Simulation summary

compound  symmetry  system  theory  remark  result
amorphous Ga-Zn mixed oxide with a molar Ga-to-Zn ratio of 1:1  -  Zn atom (with a share of the trapped electrons; neighbours O at 2.03, 2.09 and 2.36 Å; nearest metal Zn at 2.40 Å; 2.82 Å from the defect) at an O vacancy holding one H (charge -1; as H on metal; the missing O was bonded to 2 Ga and 2 Zn; nearest metals Ga at 1.7 Å, Zn at 2.1 Å, Ga at 2.3 Å, Zn at 2.4 Å and Zn at 2.8 Å)  r2SCAN ΔSCF  not checked against measurements; a learned potential made the glass; it may ionize in a larger cell; metals trap two of the electrons; without the cell's charged background, about 0.2 eV higher per unit of positive charge  Zn 2p core-level binding energy shift relative to the Zn average in the defect-free film -0.18 eV
amorphous In-Ga-Zn oxide (In:Ga:Zn = 3:2:1)  -  Ga atom (bonded to 4 O; 3.77 Å from the defect) at interstitial H (charge -1; as a hydroxyl; nearest metals Ga at 2.6 Å, In at 2.7 Å, In at 2.8 Å, In at 3.0 Å and In at 3.4 Å)  r2SCAN meta-GGA  such values missed their lab check; a learned potential made the glass; it may ionize in a larger cell; metals trap two of the electrons, and in HSE06 such forms are almost never as stable as charge +1  ⁷¹Ga C_Q 15.3 MHz; asymmetry η_Q of the quadrupole coupling tensor 0.19
C on Ga's site with added H near the interface of Al2O3 on GaN(0001)  -  1.3 Å inside GaN from interface 1, Al2O3/GaN on the (0001) Ga face  HISS  one site in one model; a metastable level in HSE06; the passivant doesn't stay bonded at the defect; includes a wider rearrangement of the stack; the same calculation in HSE06 missed its lab check  thermodynamic charge-state transition energy (-1/-2) from the valence band top of GaN 3.56 eV
GaAl3P4  P-43m  sodium substitutional on aluminum (Na_Al), ordered alloy  DD-RSH-CAM  -  zero-phonon line for electron capture in charge state -1 1.26 eV; reorganisation energy λ for electron capture by a centre of charge -1 0.32 eV; average phonon energy for electron capture in charge state -1 35 meV; lower bound to the Huang-Rhys S factor for electron capture at a centre in charge state -1 9.3; classical CC-diagram barrier to nonradiative electron trapping by a defect of charge -1 0.68 eV; PL peak position for radiative electron capture by the -1 charge state 0.94 eV
amorphous In-Zn mixed oxide with a molar In-to-Zn ratio of 1:3  -  O atom (bonded to 4 Zn at 1.89 to 2.03 Å), defect-free quenched configuration #5  HSE06 on r2SCAN geometries  such values missed their lab check; a learned potential made the glass  electric quadrupole coupling constant C_Q of the O-17 nucleus 2.36 MHz
GaN(10-10), with one OH on each top Ga and one H on each top N, after adsorbing 1.0 HCl per nm²  -  removal of one surface atom as NH3(g), 0.99 nm² cell  r2SCAN+rVV10  not checked against measurements; a rebuilt layer, which a real surface needn't reach; an upper bound  ΔE_rem (minimum over sites found, any ligands supplied by the surface) 0.53 eV
alpha-Al2O3  R-3c  Pt on Al's site, net spin 0 μB at charge +1 and 1 μB at charge 0  HISS  such barriers missed their lab check, and real ones can be far lower  Marcus-theory energy barrier to electron capture, initial charge +1 1.32 eV; classical hole capture barrier at charge 0 from the configuration coordinate diagram 1.51 eV; non-radiative hole-capture barrier by Marcus theory, starting from charge state 0 1.15 eV
monoclinic HfO2  -  tungsten–silicon defect pair (W_Hf–Si_Hf), spin magnetic moments of 2 and 1 μB in charge states 0 and -1, respectively, metastable in charge state -1  HISS  the host also self-traps holes; such values missed their lab check  emission FWHM at 0 K for hole capture in charge state -1 0.50 eV
transition state of the gas-phase reaction Mo(N(CH3)2)4 + C6H5OH → Mo(OC6H5)(N(CH3)2)3 + HN(CH3)2  -  singlet path; second reactant: a molecular model of a phenolic hydroxyl; surface modeled: an oxidised carbon mask, or a resist  ωB97X-D3(BJ)  -  breaking Mo–N bond length 2.08 Å; Mayer bond order of the breaking Mo–N bond 0.70; breaking H–O bond length 1.17 Å; Mayer bond order of the breaking H–O bond 0.55; distance between the Mo and O atoms of the bond being made 2.52 Å; Mayer bond index for the forming Mo-O bond 0.25
the gas-phase dissociative ionization e⁻ + Rh(NMe2) → Rh + NMe2⁺ (rearranged) + 2 e⁻  -  -  CCSD(T)//ωB97X-D3(BJ)  not checked against measurements; a ground state's spin is unsure; an atom's spin-orbit lowering may be too small  thermochemical threshold at 0 K 7.99 eV
SiH2Cl2* dissociation to SiH2Cl* + Cl* on the Ni/Si termination of NiSi(111), Cp-precovered at 1.9 nm⁻²  -  A = 1.54 nm²  rev-vdW-DF2  this method missed its lab check on clean surfaces' barriers; getting through the layer probably has a higher barrier; only an estimate, as no saddle converged; the clean surface's cell may differ in width; the clean surface's value is doubtful; it binds differently on the clean surface  E_TS(covered) − E_TS(clean), both relative to the gas phase -0.34 eV
gaseous Sn(OH)(OiPr)  -  name: hydroxo(isopropoxo)tin  binary-encounter-Bethe (BEB) theory on G0W0 levels//ωB97X-D3(BJ)  not checked against measurements  total electron-impact ionization cross section Q_ion(10 eV) 0.0520 Å²; total electron-impact ionization cross section Q_ion(12 eV) 0.630 Å²; total electron-impact ionization cross section Q_ion(15 eV) 2.36 Å²; total electron-impact ionization cross section Q_ion(20 eV) 6.04 Å²; total electron-impact ionization cross section Q_ion(30 eV) 11.3 Å²; total electron-impact ionization cross section Q_ion(50 eV) 15.6 Å²
lanthanum interstitial in amorphous NbN  -  geometry-optimized from the largest cavities, site average  PBEsol on r2SCAN geometries  the same calculation in r2SCAN missed its lab check; a learned potential made the glass; other atoms move most in some hops; an estimate, as the glass settled further at some sites; single hops understate the barrier to diffusion  saddle-point energy of the lowest-barrier hop relative to bulk La 1.45 eV
Ge(100)-(2×1), with one H on each dimer atom  -  etch step (*Ge)2(*GeH)Ge(CH3) + HCl(g) → (*Ge)2GeCl(CH3) + *GeH2 (HCl breaking the Ge-Ge dimer bond), 1.28 nm² cell  HSE06-D3(BJ)//r2SCAN+rVV10  r2SCAN+rVV10 missed its lab check on barriers  ΔE‡ relative to the adsorbed reactants 1.37 eV; E_TS (relative to separated reactants) 1.18 eV; E_a,rev 1.62 eV; overall barrier height (largest energy of any state relative to any preceding state) 1.37 eV
tetragonal SrTiO3  I4/mcm  rhenium substitutional on titanium (Re_Ti), charge 0, spin 3/2, about C4h symmetry, nucleus: O with 1 Ti at 1.93 Å, 1 Re at 1.99 Å and 4 Sr at 2.78 to 2.80 Å, 1.99 Å from the atom with the most spin, mean of 6 alike  PBEsol on HSE06 geometries  some of the distortion may be the host's own  isotropic hyperfine parameter a for ¹⁷O 1.17 MHz; anisotropic ¹⁷O hyperfine coupling constant b (A∥ = a + 2b) 1.82 MHz; ¹⁷O quadrupole coupling constant -2.19 MHz; atomic spin population (Voronoi partitioning) 0.097 electrons
exchange reaction AlH(CH3)2(g) + GeH4(g) → AlH2(CH3)(g) + GeH3CH3(g)  -  -  PW6B95-D3(BJ)//ωB97X-D3(BJ)  not checked against measurements  enthalpy of reaction at 298 K 17.2 kJ/mol
C2H5-precovered Ru(0001) (5.9 C2H5 per nm²) with adsorbed NH2NH  -  A = 1.02 nm²  rev-vdW-DF2  -  total net Bader charge summed over the adsorbate atoms -0.30 e; adsorption-induced work function change -0.15 eV; upper end of the adsorbate's harmonic vibrational spectrum 3352 cm⁻¹
C  Fd-3m  Mg on C's site next to O on C's site, charge +1, spin 3/2, about Cs symmetry  HSE06 hybrid DFT  the ground state is unsure  sum of C atomic spin populations 2.77 electrons; sum of Mg atomic spin populations 0.13 electrons; sum of O atomic spin populations 0.10 electrons
an O vacancy near the interface of GeO2 on Ge(001)  -  4.1 Å into the amorphous GeO2 from interface 1, at a site bonded to 2 Ge  r2SCAN meta-GGA  one site in one model; shallow levels aren't counted  stable charge state throughout the Ge band gap 0.00 e
Cu diffusion along the Σ11 symmetric tilt grain boundary of fcc Ir with boundary plane (113) and tilt axis [1-10]  -  -  DFT (PBEsol)  the same calculation in r2SCAN missed its lab check  substitutional Cu energy relative to the most stable Cu site there 0.00 eV; excess energy of the Cu_Ir–V_Ir defect complex over the most favorable Cu state there 1.63 eV
SiC  F-43m  interstitial Na at the Si core of the 30° Shockley partial, Burgers vector 1/6⟨112⟩, line along ⟨110⟩, glide plane (111), core structure: glide set, with its core atoms paired along the line, one defect per 12.3 Å of line  HSE06 on r2SCAN geometries  the same calculation in r2SCAN missed its lab check in Si  defect–dislocation binding energy for q = +1, positive for attraction 3.91 eV
CuAu-type InGaAs2  -  tellurium–beryllium defect pair (Te_As–Be_Ga), In and Ga in alternate (001) planes (the real alloy is mostly random), charge 0, atom: In with 3 As at 2.60 to 2.61 Å and 1 Te at 2.84 Å, 2.8 Å from the defect  r2SCAN meta-GGA  -  ground-state partial charge on indium from Bader analysis 0.70 e; defect-induced change in the Bader charge on indium -0.01 e
SiO2/Si(001) interface (model 3)  -  Si dangling bond (backed by three Si, a centre of the Pb family) with added S near the interface, 0.9 Å from interface 1 on the Si side  r2SCAN meta-GGA  one site in one model; a lower structure may be missing; the passivant also bonds to other atoms; its rebonding leaves an atom further out short of a bond; the same calculation in HSE06 missed its lab check  +1/0 trap level above the silicon valence band edge 0.03 eV
the reaction CH3CH(CH3)OH* → CH3CH(CH3)O* + H* on Rh(111) precovered with 1.9 (MeCp) per nm²  -  1.57 nm² cell  harmonic transition-state theory on RPBE//rev-vdW-DF2  may be too fast, as any rise to the separated fragments isn't counted; the reactant is unbound in this method, so this means little  base-10 logarithm of the forward reaction rate constant in s⁻¹ at 200 °C 5.8; base-10 logarithm of the forward reaction rate constant in s⁻¹ at 300 °C 7.0; base-10 logarithm of the forward reaction rate constant in s⁻¹ at 400 °C 7.8
beta-Ga2O3  C2/m  rhenium substitutional on gallium (Re_Ga), charge +1, spin 3/2, on the Ga site with 6 O at a mean 2.00 Å, about Cs symmetry, nucleus: Ga with 4 O at 1.83 to 1.86 Å, 3.39 Å from the atom with the most spin, mean of 2 alike  PBEsol on HSE06 geometries  -  ⁶⁹Ga quadrupole coupling constant 16.7 MHz; atomic spin population (Voronoi partitioning) 0.009 electrons
zinc-blende GeSi  F-43m  sodium substitutional on silicon (Na_Si), ordered model, charge q = 0, spin moment 1 μ_B per defect, n_def = 1×10²⁰ cm⁻³  HSE06 (partly with r2SCAN force constants) + T-matrix and Boltzmann transport  the same calculation in r2SCAN missed its lab check; leaves out scattering by the defect's spin or reorientation; may not be converged in the phonon mesh; the change in the bonds probably reaches beyond the atoms calculated; rough, as its spin state depends on the k-points; the real, disordered material conducts heat much less well; rough, as an atom is too loosely held to be harmonic  lattice thermal conductivity κ_L at 300 K in the mass-only approximation for defect scattering 132 W/m·K; κ_lat at 300 K with the defect modeled as a pure force-constant perturbation 30.0 W/m·K
AlN  P6_3mc  O interstitial at the a+c mixed threading dislocation core, Burgers vector b = 1/3⟨11-23⟩, ξ ∥ [0001], glide plane (1-100), most stable core structure found, defect spacing of 10.0 Å along the dislocation line  dielectric-dependent r2SCAN hybrid on r2SCAN geometries  the same calculation in r2SCAN missed its lab check in Si; may not be converged with the cell's size  defect–dislocation binding energy for q = 0, positive for attraction 5.34 eV
a-InGaZnO4 at a low density of 5.24 g/cm³  -  Zn atom (bonded to 4 O; 2.96 Å from the defect) at an O vacancy holding one H (charge -1; as H on metal; the missing O was bonded to 1 In, 1 Ga and 1 Zn; nearest metals Ga at 1.5 Å, Zn at 1.7 Å, In at 2.3 Å, Zn at 3.0 Å and Zn at 3.3 Å)  HSE06 on r2SCAN geometries  such values missed their lab check; a learned potential made the glass; it may ionize in a larger cell; metals trap two of the electrons, and in HSE06 such forms are almost never as stable as charge +1  ⁶⁷Zn quadrupole coupling constant (C_Q) -16.5 MHz
Sn substitutional for W at the C11b WSi2 (211) twin boundary  -  0.85 nm² per solute atom  DFT (PBEsol)  not checked against measurements  segregation energy at the most stable site, relative to a substitutional site in bulk WSi2 (negative = favorable segregation) -2.36 eV
gas-phase ligand transfer Ti(N(CH3)2)4 + SiH2Cl2 -> TiH(N(CH3)2)3 + SiHCl2N(CH3)2  -  -  transition-state theory with Eckart tunneling on ωB97M-V//ωB97X-D3(BJ)  not checked against measurements  log10 of the bimolecular rate constant in cm³/(molecule·s) at 100 °C (high-pressure limit) -19.8; log10 of the bimolecular rate constant in cm³/(molecule·s) at 200 °C (high-pressure limit) -19.1; log10 of the bimolecular rate constant in cm³/(molecule·s) at 300 °C (high-pressure limit) -18.7; log10 of the bimolecular rate constant in cm³/(molecule·s) at 400 °C (high-pressure limit) -18.3
amorphous Ga-Zn mixed oxide with a molar Ga-to-Zn ratio of 5:1  -  O atom (bonded to 3 Ga; 2.93 Å from the defect) at an O vacancy holding one H (charge +1; as H on metal; the missing O was bonded to 3 Ga; nearest metals Ga at 1.7 Å, Ga at 2.3 Å, Ga at 2.5 Å, Ga at 2.9 Å and Ga at 3.3 Å)  HSE06 on r2SCAN geometries  such values missed their lab check; a learned potential made the glass  electric quadrupole coupling constant C_Q of the O-17 nucleus 5.19 MHz
monoclinic (P21/c) ZrO2 with Y on 6.25% of the cation sites and Cl on 3.12% of the anion sites  -  stress-free, one quasi-random Zr30Y2O62Cl2 cell  HSE06 hybrid DFT  not checked against measurements  theoretical energy gap (counting any defect levels) 5.2 eV